Relaxed structures from a DFT study of the gas-phase protolysis Ga(CH3O)(CH3)2 + CH3OH → Ga(CH3O)2(CH3) + CH4

They can include metastable forms and fragments. Learned potentials proposed many of the starting structures.

The reactants' complex (4 C, 1 Ga, 13 H and 2 O atoms, singlet), relaxed in ωB97X-D3(BJ):
20
pbc="F F F"
Ga -0.301 -0.306 -0.467
C -1.572 -1.548 0.374
H -1.095 -2.503 0.647
H -2.019 -1.11 1.28
H -2.395 -1.783 -0.321
C 0.697 -0.536 -2.144
H 0.074 -0.267 -3.013
H 1.59 0.108 -2.16
H 1.023 -1.578 -2.279
C -0.471 2.512 -0.899
H -0.371 3.48 -0.375
H -1.378 2.575 -1.532
H 0.398 2.409 -1.579
O -0.558 1.467 0.038
C 1.091 -0.771 2.32
H 1.818 -0.361 3.038
H 0.073 -0.689 2.732
H 1.321 -1.831 2.143
O 1.203 -0.095 1.064
H 0.87 0.827 1.137
